First-principles data

hydroxylated w-ZnO(10-10), 3.0 OH_t + 3.0 OH_b + 3.0 H2O per nm², Zn atom (in C2H5Zn; bonded to C, and to 2 O of the surface) of the adsorbed product of the step O-H* + ZnEt2 → O-ZnEt* + C2H6, at a coverage of 0.75/nm²
functional: HSE06 ΔSCF on r²SCAN+rVV10 geometries
remark: not checked against measurements; the product may have lower forms
core-level Zn 2p3/2 binding-energy shift (relative to Zn bonded to 2 C in gaseous ZnEt2): -1.59 eV